DFT results

| compound | space group | case | functional | Curie temperature TC by total-energy mapping [K] |
|---|---|---|---|---|
| Mn3Co2O8 | Pmn2_1 | transition: Curie | r2SCAN+U fit to orders, Monte Carlo | 155 |
| CrSrF4 | I4/mcm | - | r2SCAN+U fit to orders, Monte Carlo | 5.0 |
| V3PaO6 | R3 | transition: Curie | r2SCAN fit to orders, Monte Carlo | 339 |
| CrNa2F4 | P2_1/c | - | r2SCAN+U fit to orders, Monte Carlo | 8.0 |
| V4O7 | P-1 | transition: Curie | r2SCAN+U fit to orders, Monte Carlo | 164 |
| CrCaF6 | R-3 | - | r2SCAN+U fit to orders, Monte Carlo | 2.0 |